Calculated properties

formula; case; method; remark; result
(-111)-oriented monoclinic HfO₂ with a hydroxylated surface holding 2.3 terminal OH, 2.3 bridged OH and 2.3 H₂O per square nanometre; "Ti atom (in C9H21O3Ti; bonded to 3 O, and to 3 O of the surface) of the adsorbed product of the step O-H* + Ti(OiPr)4 → O-Ti(OiPr)3* + iPrOH, θ = 0.76 nm⁻²"; r2SCAN+rVV10; the product may have lower forms; "Ti-O bond length (min) 1.80 Å; longest Ti-O bond distance 2.01 Å; d_min(Ti_ads–O_surf) 1.94 Å; maximum Ti–O bond distance to the substrate 2.38 Å; height z (z = 0 at the top heavy atom of the adsorbate-free surface) 0.4 Å"
hydroxyl-covered anatase TiO₂(001) with a terminal OH density of 4.7 × 10¹⁴ cm⁻²; "surface Ti atom (bonded to 5 O, and to N of the adsorbate; 1.6 Å below the adsorbate-free surface's top heavy atom) beside intact adsorbed benzotriazole, θ = 0.78 nm⁻²"; r2SCAN+rVV10; the real surface's full reconstruction is left out; "Ti-O bond length (min) 1.84 Å; longest Ti-O bond distance 1.97 Å; bond length between surface Ti and adsorbate N 2.35 Å"